Computed values

the reaction Ru(PhEt)(chd)* + O* → Ru(cyclo[CH2CHCHCHCHCH])(PhEt)* + OH* on Ru(10-11) (PhEt: ethylbenzene, chd: 1,3-cyclohexadiene) was studied in harmonic transition-state theory on r²SCAN+rVV10//rev-vdW-DF2 (remark: the same calculation in rev-vdW-DF2 missed its lab check on barriers; an adsorbed state has a lower form, perhaps behind a barrier; a lower path, on which other bonds change too, may exist), where its log10 k_fwd (s⁻¹ per site, unit coverages) at 200 °C equals -7.9, its log10 k_fwd (s⁻¹ per site, unit coverages) at 300 °C equals -4.2 and its log10 k_fwd (s⁻¹ per site, unit coverages) at 400 °C equals -1.6.
Within harmonic transition-state theory on RPBE//rev-vdW-DF2, the bond-breaking step CH3OH* → CH3* + OH* on Mo(110) with a pre-adsorbed PhEt layer of 1.7 nm⁻² (1.75 nm² cell, PhEt: ethylbenzene) (remark: the search may have missed a lower arrangement of the layer; the reactant is unbound in this method, so this means little) is found to have a log10 k_fwd (s⁻¹) at 200 °C of 3.4, a log10 k_fwd (s⁻¹) at 300 °C of 5.2 and a log10 k_fwd (s⁻¹) at 400 °C of 6.5.
Within harmonic transition-state theory on rev-vdW-DF2, CH3CHC(a) → CH2CHC(a) + H(a) on the Ir(100) facet (remark: this method missed its lab check on barriers) is found to have a log10 k_fwd (s⁻¹) at 200 °C of 6.8, a log10 k_fwd (s⁻¹) at 300 °C of 7.7, a log10 k_fwd (s⁻¹) at 400 °C of 8.4 and a log10 of the reverse reaction rate per site in s⁻¹ at unit coverages and 300 °C of 5.3.
the reaction C2H5* → CH3* + CH2* on Rh(100) was studied in harmonic transition-state theory on r²SCAN+rVV10//rev-vdW-DF2 (remark: the same calculation in rev-vdW-DF2 missed its lab check on barriers), where its log10 k_fwd (s⁻¹) at 200 °C equals 2.4, its log10 k_fwd (s⁻¹) at 300 °C equals 4.3, its log10 k_fwd (s⁻¹) at 400 °C equals 5.7 and its log10 of the reverse reaction rate per site in s⁻¹ at unit coverages and 300 °C equals 1.6.